We ran GGA-PBEsol on Al5As4Sb [Imm2] (+3.6% biaxial strain in the (001) plane, other dimensions held) and found that its calculated lowest direct bandgap is 0.940 eV.
We ran GGA-PBEsol on Fe3Pt2Ni [C2/m, #12] (at p = 9 GPa) and found that its total magnetic moment per atom is 1.57 μB per atom.
When CsK2Cu3C6 [C2/m, #12] is calculated with vdW-DF (remark: doubtful: it includes the strain energy of another functional's geometry), the formation energy is 0.08 eV/atom.
When InGa3Al3P7 [R3m, #160] is calculated with GGA-PBEsol, the single-crystal elastic constant C33 is 164.6 GPa, the single-crystal elastic constant C44 is 40.13 GPa, the ν_VRH is 0.266, the calculated Vickers hardness (empirical relation) is 6.907 GPa, the polycrystalline longitudinal sound velocity is 6.386 km s⁻¹ and the aggregate shear-wave velocity V_S is 3.607 km s⁻¹.
We ran SevenNet-l3i5 (machine-learned potential) on Ti3MoAl2 [Cmmm, #65] and found that its formation energy is -0.36 eV/atom.
We ran PBEsol+SOC on BaCu3O4 [Cmmm, #65] (uniaxial strain ε = +2.25% along [001]) and found that its near-Fermi-level density of states (DOS, window half-width ≈ 0.2 eV) is 0.338 states/eV per atom and its maximum absolute site-resolved orbital moment m_orb is 0.039 Bohr magnetons.
We ran GGA-PBEsol on La2RhPt3Ge4 [P-4m2, #115] (in the La2RhPt3Si4 lattice) (remark: doubtful) and found that its near-Fermi-level density of states (DOS, window half-width ≈ 0.2 eV) is 0.567 states/eV per atom.
We ran r²SCAN on V5Se4 [I4/m, #87] (uniaxial strain ε = +4.5% along [100]) and found that its near-Fermi-level density of states (DOS, window half-width ≈ 0.2 eV) is 0.700 states/eV per atom, its strain energy per atom is 11.80 meV atom⁻¹ and its longitudinal stress in uniaxial tension (+) or compression (−) is 5.309 GPa.
When PbMg5S4Se2 [P3m1, #156] is calculated with r²SCAN, the average volume per atom is 25.4 Å³/atom.
We ran SevenNet-l3i5 (machine-learned potential) on SrTa2O6 [C2/m, #12] (under biaxial strain of +1% in the (100) plane) and found that its strain energy per atom is 1.639 meV atom⁻¹ and its mean in-plane stress (negative in compression) is 1.720 GPa.
We ran PET-OMat-S (machine-learned potential) on AuAlS2 [P42/m] and found that its formation energy is -0.72 eV/atom.
We ran rVV10 on C8H4N2S2 [P21/c] (at 2 GPa) (remark: doubtful) and found that its electron effective mass is 3.85 mₑ.
When Ba4SnBr10 [I4/m] is calculated with GLLB-SC, the electron effective mass is 1.64 mₑ.
We ran LDA (VWN) on BaPbIrGe2 [I4mm] and found that its calculated VBM–CBM gap is 0.00 eV.
We ran r²SCAN on MgCdHg2S4 [P4mm, #99] and found that its a-axis length is 3.805 Å, its lattice constant c is 11.21 Å, its theoretical density is 6.816 g cm⁻³ and its average distance from each atom to its closest neighbor is 2.674 Å.
When LiFeCrF6 [C2/c, #15] is calculated with PBE+U, the a-axis length is 5.115 Å, the lattice constant b is 8.733 Å, the lattice constant c is 9.237 Å and the lattice parameter β (conventional cell) is 90.10 degrees.